Simulation summary

La4Au3Ga [Pmm2] by r²SCAN → average DOS within approximately ±0.4 eV of the Fermi level 0.895 states/eV per atom
FeCo2Zn intermetallic [Fm-3m, no. 225] by GGA-PBEsol → average DOS within approximately ±0.4 eV of the Fermi level 0.765 states/eV per atom, spin polarization near EF -28.82 %, maximum site-projected spin moment 2.579 μ_B, E_MCA (positive: easy axis, negative: easy plane) 0.000 meV per atom, MAE density (easy axis if positive) 0.000 MJ/m³, orbital moment of the most magnetic element 0.049 μ_B
Zr3SiC [Cmcm] by PET-OMat-S (machine-learned potential) → Voigt–Reuss–Hill shear modulus 85.71 GPa, aggregate Young's modulus Y (VRH) 215.6 GPa, VRH Poisson's ratio 0.258, vL (polycrystal) 6.583 km s⁻¹, isotropic aggregate VS 3.761 km s⁻¹, Debye temperature from elastic wave velocities 482.0 K
F2NpO2, nanosheet, two monolayers in the same orientation, oxygen above oxygen by r2SCAN+rVV10 (remark: doubtful) → electron work function 7.58 eV